At the RPBE level, a (011)-oriented surface of monoclinic Co4Ge3As (space group Pm) (remark: on the Ge side of (011), next to Co) shows a dissociation barrier of adsorbed H2 (RPBE) of 0.07 eV and a RPBE energy of H2 fragments coadsorbed on neighboring sites of -0.05 eV.